First-principles data

Q: What does LDA give for diamond-cubic germanium (Fd-3m, cubic)?
A: The bulk modulus B0 is 73 GPa.
Measurements on Ge (Fd-3m) find a bulk modulus of 77 GPa (298 K).

Q: What does PET-OMAD-S (machine-learned potential) give for monoclinic BiSb3Se2Te4 (Cm, monoclinic)?
A: The bulk modulus B0 is 31 GPa.